Computed values

| Crystal | Case | Theory | Remark | Quadrupole coupling eQVzz/h of ⁵⁵Mn [MHz] | Field-gradient asymmetry η |
|---|---|---|---|---|---|
| wurtzite GaN | Mn_Ga-F_N associate, charge -1, spin 5/2, about C1 symmetry, nucleus: Mn with 3 N at 2.04 to 2.09 Å and 1 F at 2.09 Å, part of the defect and with the most spin | HSE06 | not checked against measurements | 64.3 | 0.25 |